compound  space group  system  theory  density of states within about 0.2 eV of the Fermi energy [states/eV per atom]  ⟨v$_F$⟩ [10⁵ m/s]
titanium monoarsenide  P6$_3$/mmc  on the lattice of TiS  PBEsol  1.020  3.180
B2 FeTi  -  -  r2SCAN  0.186  5.906